Simulation summary

BaPO3 (P21/c, no. 14), under uniaxial strain of +3% in the [100] direction; AM05 (remark: doubtful); me*: 5.37 m0